DFT results

At the DFT-r2SCAN level, SrRuO3 (P21/m) (at 600 K) shows a κph ∥ a of 2.1 W/m-K, a κ_lat (b axis) of 6.9 W/m-K and a c-axis phonon thermal conductivity kph of 2.7 W/m-K.
According to DFT-r2SCAN, tetragonal Ag2SiP2 (I-42d) has a Si–P nearest-neighbor distance of 2.25 angstrom and an Ag–P nearest-neighbor distance of 2.51 angstrom.
According to DFT-HSE06, triclinic tin(II) thiocyanate (P-1) has a high-frequency dielectric constant of 4.42, an index of refraction (n) of 2.10, a double refraction of 0.553, a R (below Eg) of 0.126 and an electronic polarizability volume of 17.3 Å³ per formula unit.
At the r2SCAN with spin–orbit coupling level, p-type conduction in pyrochlore yttrium zirconate shows a 900 K Seebeck coefficient when doped to 1e+18 carriers per cubic centimeter of 832 μV K⁻¹, a 900 K Seebeck coefficient when doped to 1e+19 carriers per cubic centimeter of 634 μV K⁻¹, a 900 K Seebeck coefficient when doped to 1e+20 carriers per cubic centimeter of 435 μV K⁻¹ and a 900 K Seebeck coefficient when doped to 1e+21 carriers per cubic centimeter of 236 μV K⁻¹.